Fe$_2$KO$_6$Sr [No. 225]; DFT (r2SCAN); cell volume per atom: 11.0 A^3/atom